Computed values

YIn2Cu3O6 (C2/m) by HSE (remark: doubtful: it includes the strain energy of another functional's geometry) -> mixing energy relative to YCuO$_{2}$ and InCuO$_{2}$ in the R-3m structure 19.48 meV/atom